Computed values

With r2SCAN shifted to the HSE06 gap, we obtain for Sn2PtRuNb2 (I-42d, #122) a computed onset above band gap of 0.46 eV, an onset of direct absorption at 10 per μm of 1.90 eV, a direct absorption at 589 nm of 29 per μm and an efficiency of an ideal solar cell 0.5 μm thick by direct absorption of 20.4 %. With r2SCAN+rVV10 shifted to the HSE06 gap, we obtain for ScTl3Sb2Se6 (C2/m, #12) a computed onset above band gap of 0.59 eV, an onset of direct absorption at 10 per μm of 1.86 eV, a direct absorption at 589 nm of 26 per μm and an efficiency of an ideal solar cell 0.5 μm thick by direct absorption of 17.4 %. Calculations on MnCs2Br4Cl2 (I4/mmm, #139) with r2SCAN+U+rVV10 shifted to the HSE06 gap yield a computed onset above band gap of 0.20 eV, an onset of direct absorption at 10 per μm of 1.86 eV, a direct absorption at 589 nm of 33 per μm and an efficiency of an ideal solar cell 0.5 μm thick by direct absorption of 26.3 %. Calculations on IrRuBa3LiO9 (P63mc, #186) with r2SCAN shifted to the HSE06 gap yield a computed onset above band gap of 0.14 eV, an onset of direct absorption at 10 per μm of 1.97 eV and an efficiency of an ideal solar cell 0.5 μm thick by direct absorption of 22.9 %.